rhombohedral Cr₂Te₃ [#148], lattice parameters set to Ti₂Te₃ values / hybrid DFT (HSE06) / calculated band gap: 0.0 eV
monoclinic NiVO₄ [#13], at 6 gigapascals / r2SCAN-L / calculated band gap: 0.0 eV
SeS2 [R-3m] / DFT-LDA / calculated band gap: 0.5 eV
ScBN2 [P21/m] / HSE06+D3(BJ) / calculated band gap: 0.0 eV
Cd2Pt6Si [C2/m] / HISS / calculated band gap: 0.0 eV
cubic Sc₃BiO [#221], lattice parameters set to Sc₃InO values / hybrid DFT (HSE06) / calculated band gap: 0.0 eV
MnFe2Pd2Ni7 [Pmm2], +1.5% biaxial strain in the (001) plane / vdW-DF / calculated band gap: 0.0 eV
trigonal TaHf₇N₄ [#156], ε_biax = -1.6% in the (0001) plane / AM05 / calculated band gap: 0.0 eV